First-principles data

At the r2SCAN+rVV10 level, the reaction Si-O + HF → Si-F + H-O of one molecule with one Si-O bond in low-density SiO2 glass (initial state with the molecule next to one representative site: d(Si–O) = 1.62 Å, ∠Si–O–Si = 125°, attacked Si neighbors 4 O, leaving O neighbors 2 Si) (remark: the glass is a bond-switching model) shows an atoms-in-molecules (AIM) charge on the Si undergoing attack of 3.26 e, a Bader charge of the leaving oxygen of -1.63 e, a Bader effective charge of the F atom originating from the molecule of -0.81 e and a transferred-H Bader charge of 0.76 e. At the RPBE//rev-vdW-DF2 level, the CH3NH2 adsorbate on the Hf/N-terminated HfN(100) facet (remark: the same calculation in rev-vdW-DF2 missed its lab check; the program warned about an electronic state) shows an E_ad (negative = bound) of -0.56 eV and a formation energy w.r.t. CH4(g) + NH3(g) + H2(g) of 0.60 eV. At the rev-vdW-DF2 with HSE06 band edges level, a Cl dopant on a S site (ClS) in rhombohedral MoS2 (Wyckoff 3a site with 3 Mo neighbours, mean distance 2.40 Å, chemical potentials set to the elemental phases) (remark: not checked against measurements) shows a ΔH_f (E_F = E_VBM + E_g/2) of 0.88 eV and an equilibrium charge state for a mid-gap Fermi level of 1 e. According to r²SCAN, Mn-substituted polar orthorhombic HfO2 with Mn on 9.38% of cation sites and 4.69% of the O sites vacant to compensate it (mechanically free, single Hf29Mn3O61 SQS, monodomain, long axis as 1, polarization as 3, sign of P taken from the fluorite reference) (remark: not checked against measurements; the polar phase is strongly distorted) has an elastic stiffness coefficient c44 (Voigt notation) of 67 GPa, an elastic stiffness coefficient c55 (Voigt notation) of 43 GPa and an elastic stiffness coefficient c66 (Voigt notation) of 65 GPa. According to ωB97X-D3(BJ), gaseous SeI3⁻ (singlet, anion of: selenium triiodide) has a q_Hirshfeld(Se) of -0.01 e, a lowest Hirshfeld (stockholder) charge at any one iodine centre of -0.44 e and a most positive iodine Hirshfeld atomic charge of -0.11 e. According to PBEsol on HSE06 geometries, the model's 3 O atoms bonded to one Al and one Si in the amorphous Al2O3 in a stack of amorphous Al2O3/amorphous Si3N4 heterostructure (remark: atoms' shifts narrowly missed their lab check; one small model of the interface) has a mean initial-state ΔBE(O 1s) relative to the a-Al2O3 interior average of -0.88 eV, a lowest initial-state O 1s BE shift with respect to the average line position inside the a-Al2O3 of -0.94 eV and a highest O 1s core-level BE shift excluding final-state effects, referenced to the mean line inside the amorphous Al2O3 of -0.83 eV. At the detailed balance with unit sticking on r2SCAN+rVV10//rev-vdW-DF2 level, cyclic CH2CH2CH2CH2CH2 adsorbed on the Si-terminated (10-11) surface of hexagonal MoSi2 (remark: the same calculation in rev-vdW-DF2 missed its lab check on binding energies) shows a log10 of the desorption rate constant in s⁻¹ at 200 °C of 11.7, a log10 of the desorption rate constant in s⁻¹ at 300 °C of 12.3 and a log10 of the desorption rate constant in s⁻¹ at 400 °C of 12.7. At the PBE0-D3(BJ)//ωB97X-D3(BJ) level, the gas-phase dissociative ionization e⁻ + SiF4(thf) → SiF3(thf) + F⁺ + 2 e⁻ (thf: tetrahydrofuran) (remark: not checked against measurements) shows a reaction threshold energy from thermochemistry at 0 K of 24.01 eV. At the r2SCAN+rVV10//PBE0-D3(BJ) level, the gas-phase reaction WOBr4 → WBr4 + O (remark: not checked against measurements) shows a Δ_rH(298 K) of 592.7 kJ/mol. According to HSE06+D3(BJ), a single sulfur vacancy close to the hBN/1L MoS2 heterointerface (1.5 Å into monolayer MoS2 from interface 2, site bonded to 3 Mo) (remark: one site in one model) has a net spin moment, q = 0 of 0.00 μB and a d_min(Mo–Mo) across the vacancy, q = 0 of 3.07 angstrom. At the ωB97M-V/C-PCM//B3LYP-D4 level, H3PO4-mediated Si–O bond hydrolysis in Si(OH)3–OSiH3 (SiO2 cluster model) in water (3 extra explicit H2O, [etchant] = 1 M, associative pathway) (remark: this method missed its lab check) shows a Gibbs free energy barrier at 25 °C (largest rise from the reactants or any preceding minimum) of 87.1 kJ/mol and a log10 of the Eyring rate constant per bond (s⁻¹) at 25 °C and 1 M etchant of -2.5. According to HSE, defect complex V_O + 2 H near the heterointerface of an amorphous Al2O3 film on amorphous SiO2 (1.2 Å deep in a-Al2O3, measured from interface 1) (remark: one site in one model; the passivant doesn't stay bonded at the defect) has a net spin moment, q = +4 of 0.00 μB. At the transition-state theory on r2SCAN-D4//PBE0-D3(BJ) level, the gas-phase reaction In(NEt2) → InH + EtN=CHMe (remark: not checked against measurements; the saddle lies below the separated products) shows a decadic logarithm of k∞ in s⁻¹ at a temperature of 200 °C of 1.7, a decadic logarithm of k∞ in s⁻¹ at a temperature of 300 °C of 3.9 and a decadic logarithm of k∞ in s⁻¹ at a temperature of 400 °C of 5.4. According to PBE0-D3(BJ), gaseous Fe(iPr-fmd)3 (iPr-fmd: N,N'-diisopropylformamidinato) (remark: a ground state's spin is unsure) has an energy of the doublet relative to the sextet of 49.1 kJ/mol and an energy of the quartet relative to the sextet of 62.0 kJ/mol. According to LAK + Boltzmann transport with a constant mean free path, cubic Li2PdIn (F-43m, No. 216) (after r2SCAN structural relaxation) (remark: not checked against measurements) has a three-axis average of the transverse orbital MR at a field-mean free path product of 100 T nm of 0.45 %, a three-axis average of the transverse orbital MR at a field-mean free path product of 1000 T nm of 18 %, a longitudinal orbital MR (three-axis average, field × mean free path = 100 T nm) of 0.17 % and a longitudinal orbital MR (three-axis average, field × mean free path = 1000 T nm) of 6.0 %. At the ωB97M-V//ωB97X-D3(BJ) level, the gas-phase dissociative electron attachment e⁻ + Sn(iPr)(NMe2)3 → Sn(NMe2)3⁻ + iPr (remark: not checked against measurements) shows a reaction threshold energy from thermochemistry at 0 K of 0.09 eV. According to a mean-field microkinetic model on rev-vdW-DF2 (worse than guessing on published processes), Ir thermal ALD (CpIr(C2H4)2/purge/NH3/purge/H2/purge) on Ir(111) (doses: 10 Pa for 2 s then 100 Pa for 10 s then 100 Pa for 10 s, with 5 s purges) (remark: this model missed its lab check; the model has no sink for the precursor's carbon, so any that stays limits growth; no growth of Ir, with solid C favoured; that may be false, as this functional puts deposition too far uphill; not yet steady) has a net areal density of Ir atoms added per cycle at 200 °C of 0.024 atoms/nm². According to ωB97M-V/SMD//B3LYP-D4, the second intermediate in the aqueous cleavage of the Si-N bond of Si(NH2)F2-NHSiH3 (a cluster model of silicon nitride) by acid hydrolysis with H3O⁺ (3 further explicit waters, etchant at 1 mol/L, associative path; at this point: adduct) has a Si-N Wiberg bond order (bond to the leaving group) of 0.74, an IAO atomic charge at the Si centre of 1.92 e, an intrinsic atomic orbital (IAO) charge of the departing nitrogen of -1.18 e and a Si-O Wiberg bond order (new bond) of 0.69. At the scalar-relativistic ωB97M-V level, the boron–manganese neutral-atom pair in isolation (unrestricted formalism, lowest electronic state obtained) (remark: unlike r2SCAN's) shows a net number of unpaired spins at a separation of 0.6 Å of 0.00 and a net number of unpaired spins at a separation of 1.5 Å of 2. According to transition-state theory on r2SCAN+rVV10, the reaction [C4H9O3P]H* + MoCl5 → [C4H9O3P]MoCl4* + HCl at a full inhibitor layer of butylphosphonic acid (bound by BuPO3H2 + OH* → PC4H10O3* + H2O; 3.3 per nm²), less one molecule per cell, on amorphous HfO2 with 6.7 OH per nm² (1.19 nm² cell, gas at 10 Pa) (remark: not checked against measurements; from a constrained structure, not a true saddle; one patch of a glass that a learned potential made; the true top may be higher; with estimated vibrations) has a log10 A (s⁻¹), reaction from the adsorbed state, 400 °C of 13.2 and a log k (base 10, k in s⁻¹) for the surface reaction from the adsorbed state at 400 °C of -0.4. According to r2SCAN+rVV10, one CO molecule in hydrogen-free silicon oxycarbide glass with 9 atomic percent carbon (simulated as Si42C10O64) (diffusion bottleneck of a single cell, ring with 6 Si, 1 C and 5 O, center 1.78 Å from the nearest atom of the guest-free host, shortest contact d(C–O) = 2.30 Å) (remark: the glass is a bond-switching model; for the intact gas, which may also react with the glass) has a length of the diffusive jump over the energy barrier of 7.5 angstrom, a Δr_max of the glass atoms (initial to final state of the jump) of 0.1 angstrom, an E_m of that single hop from its higher-energy site (coarser settings) of 2.70 eV and a single-hop migration barrier from the deeper site (coarser settings) of 2.82 eV. At the DD-RSH-CAM level, a Cr dopant on a Zr site (CrZr) in orthorhombic ZrO2 (Pca21, No. 29) shows a nearest-neighbor Cr-O distance (charge state +1) of 1.85 angstrom, a Cr displacement from the ideal lattice site, charge state +1 of 0.36 angstrom, a nearest-neighbor Cr-O distance (charge state 0) of 1.77 angstrom, a Cr displacement from the ideal lattice site, charge state 0 of 0.26 angstrom, a nearest-neighbor Cr-O distance (charge state -1) of 1.94 angstrom and a Cr displacement from the ideal lattice site, charge state -1 of 0.29 angstrom. At the HSE level, a vacancy of N next to a vacancy of Si in β-Si3N4 (P63/m) (charge 0, spin 1/2, on the N site with 3 Si at a mean 1.73 Å, about Cs symmetry, nucleus: N with 3 Si at 1.70 to 1.75 Å, 2.7 Å from the atom with the most spin, mean of 2 alike) shows a ¹⁴N A-tensor eigenvalue of smallest magnitude of 3.86 MHz, an intermediate-magnitude principal value of the ¹⁴N hyperfine tensor of 3.92 MHz, a largest-magnitude principal value of the ¹⁴N hyperfine tensor of 11.8 MHz and a core-polarization contribution to the ¹⁴N isotropic hyperfine coupling constant of -2.38 MHz. According to HSE, an Ag dopant on a Ga site (AgGa) in monoclinic InGaZnO4 (P2/m, No. 10) (ordered-cation model, N↑ − N↓ equivalent to 1 μB at q = +1 and 0 μB at q = 0) (remark: such values missed their lab check) has an energy of the effective phonon mode at charge +1, 1D configuration coordinate for the +1/0 transition of 17 meV, an E_rel (q = 0, from the q = +1 geometry) of 0.87 eV, a S (q = 0, from the q = +1 geometry) of 33, an energy of the effective phonon mode at charge 0, 1D configuration coordinate for the +1/0 transition of 21 meV and a 0 K emission peak width (FWHM) for capture of a CBM electron by the +1 charge state of 0.41 eV. At the r²SCAN level, H_i in a-In-Ga-O (In:Ga = 2:1) (charge -1, H bonded to an O whose In neighbours lie at 2.18, 2.19, 2.25 Å, next O at 1.44 Å from the H) (remark: a learned potential made the glass; this method's wavenumbers just missed their lab check) shows an O-H stretching mode frequency (harmonic) of 2578 cm-1, an O-H bond length of 1.021 angstrom and a net atomic charge of H from Bader analysis of 0.64 e. According to r2SCAN+rVV10, charge-compensated Al-doped tetragonal ZrO2 (P42/nmc) with Al on 6.25% of cation sites and vacancies on 1.56% of O sites (coherent with the (111) plane of the polar phase at +3% biaxial strain, in its own most stable orientation, one SQS supercell (Zr30Al2O63)) (remark: this method missed its lab check; the tetragonal cell is distorted, and is tetragonal only on average) has an ε_r^S (static, mean) of 40.5, a static relative permittivity perpendicular to the film plane, strain held fixed, 4-fold axis inclined about 55° to the normal of 30.9, an ε_min^S (static, smallest principal value) of 19.2, an intermediate principal value of the clamped static dielectric tensor of 36.2 and a highest principal static relative permittivity at constant strain of 66.1. At the PBEsol ΔSCF on r2SCAN geometries level, an Al atom (bonded to 6 O at 1.87 to 2.09 Å; bonded to the added O; 3.3 Å into the amorphous Al2O3 from the electrode's outer plane) at interstitial O (3.5 Å into the amorphous Al2O3 from the electrode's outer plane) in a stack of amorphous Al2O3 film with Mo(110) top and bottom electrodes and 6.2 × 10¹⁴ cm⁻² of extra oxygen (remark: atoms' shifts narrowly missed their lab check; one small model of the interface; the stack has a lower, rebuilt form; includes a wider rearrangement of the stack; the frozen core made Al's shifts 12% off in test molecules) shows an E_B(Al 2p, with defect) − E_B(Al 2p, same atom without defect) of -0.26 eV, an initial-state term of ΔE_B(Al 2p) relative to the same atom in the defect-free model of -0.36 eV and a final-state contribution to the Al 2p core-level shift relative to the same atom without the defect of 0.10 eV. At the ωB97M-V/SMD//B3LYP-D4 level, the first intermediate in the aqueous cleavage of the In-P bond of In(OH)2(H2O)-PH2 (a cluster model of InP) by HF2⁻ (3 further explicit waters, etchant at 1 mol/L, a path on which the metal first binds the new group; at this point: with the bond whole and a new group other than water on the metal) shows an In-P Wiberg bond order (bond to the leaving group) of 0.92, an IAO atomic charge at the In centre of 1.35 e, an intrinsic atomic orbital (IAO) charge of the departing phosphorus of -0.27 e and an In-F Wiberg bond order (new bond) of 0.34. At the r2SCAN+rVV10 level, β-Ga2O3 (010), clean surface (1.37 nm^2 surface supercell) (remark: the surface is metastable, as it has a lower form) shows a highest occupied state of the slab relative to the vacuum level of -6.41 eV and a CBM of the slab vs. vacuum of -4.48 eV. At the r²SCAN level, a Cr dopant on a Hf site (CrHf) in triclinic ordered Hf0.5Zr0.5O2 (P-1, No. 2) (chemically ordered alloy) shows a N_unpaired (q = +2) of 0.0, a N_unpaired (q = +1) of 1, a N_unpaired (q = 0) of 2, a N_unpaired (q = -1) of 3, a N_unpaired (q = -2) of 4 and a Cr local moment for q = +1 (PAW sphere) of 1.13 μB. At the scalar-relativistic PBE0 level, the palladium–gold neutral-atom pair in isolation (pair energy minus the sum of the isolated-atom energies, lowest state found) (remark: not checked against measurements) shows an interaction energy at a separation of 0.4 Å of 8104.6 eV, an interaction energy at a separation of 0.45 Å of 5631.8 eV, an interaction energy at a separation of 0.5 Å of 4029.2 eV, an interaction energy at a separation of 0.6 Å of 2213.8 eV, an interaction energy at a separation of 0.7 Å of 1272.9 eV and an interaction energy at a separation of 0.8 Å of 744.5 eV. At the r²SCAN level, an O atom (bonded to 3 In and 1 Zn; 3.99 Å from the defect) at interstitial H (charge +1; as a hydroxyl; nearest metals In at 2.6 Å, In at 2.6 Å, In at 2.8 Å, In at 2.9 Å and In at 3.1 Å) in amorphous InGaZnO_x (In/Ga/Zn molar ratio 3/1/1) (remark: such values missed their lab check; a learned potential made the glass) shows a ¹⁷O quadrupolar coupling constant C_Q of 3.01 MHz and an asymmetry η_Q of the quadrupole coupling tensor of 0.19.